Simulation summary

| formula | symmetry | system | functional | result |
|---|---|---|---|---|
| TaW5N6 | Pm | +1.6% biaxial strain in the (001) plane, other dimensions held | optB88-vdW | electronic density of states near the Fermi level (within about 0.4 eV) 0.473 states/eV per atom |
| demicheleite-(Br) (bismuth thiobromide) | - | -2% biaxial strain in the (010) plane | PBE+D3(BJ) | largest Bi–ligand distance in the first coordination shell 3.053 Å |